First-principles data

crystal, case, method, remark, result
(10-10)-oriented β-Si₃N₄ covered by NH₂ and NH species at respective areal densities of 4.5 and 4.5 per nm², "etch step (*N)3Si(OH) + H2O(g) + H2O(g) → (*N)2Si(OH)2 + *NH + H2O(g) (H2O breaking the Si-N back bond, with a second H2O as the proton's relay), in-plane cell area of 1.32 nm²", r2SCAN+rVV10, -, "Si-O distance at the transition state (a bond that the reaction forms) 1.78 Å; O-H distance at the transition state (a bond that the reaction forms) 1.21 Å; N-H distance at the transition state (a bond that the reaction forms) 1.60 Å; O···H distance in the TS, shorter of the two bonds that break 1.08 Å; O-H distance at the TS (longer of the two bonds cleaved) 1.17 Å; scissile Si–N bond length in the transition structure 2.04 Å"
Si(111) surface with each topmost Si atom bonded to one H atom, "etch step (*Si)3Si(OH) + H2O(g) + NH3(g) → (*Si)2Si(OH)2 + *SiH + NH3(g) (H2O breaking the Si-Si back bond, with NH3 as the proton's relay), in-plane cell area of 1.15 nm²", r2SCAN+rVV10, the saddle covers only part of the step, Si-O distance at the transition state (a bond that the reaction forms) 1.72 Å; N-H distance at the transition state (a bond that the reaction forms) 1.01 Å; Si-H distance at the transition state (a bond that the reaction forms) 1.82 Å; scissile O–H bond length in the transition structure 2.65 Å; scissile N–H bond length in the transition structure 1.51 Å; TS bond distance of the Si–Si bond cleaved in the reaction 2.75 Å
α-cristobalite SiO2(101) with 4.9 single silanols per nm², "reaction O-SiCl3* + H2O + pyridine → O-SiCl2(OH)* + pyridine·HCl (co-reactant's ligand exchange; following O-H* + SiCl4 → O-SiCl3* + HCl; the grafted Si is bonded to one O of the surface), 1.63 nm² cell", r2SCAN+rVV10, the saddle covers only a later part of the step, saddle-point distance R(Si···O) of the bond formed in the reaction 1.64 Å; TS bond length of the scissile O-H bond 4.43 Å; TS bond length of the scissile Si-Cl bond 2.75 Å